Calculated properties

Calculations on an O-site vacancy in ZnBaOS (Cmcm) with the study of a defect (r2SCAN+rVV10, against HSE06's band edges) yield a formation energy of the defect with the Fermi level at mid-gap, under growth conditions that favour it of 1.42 eV.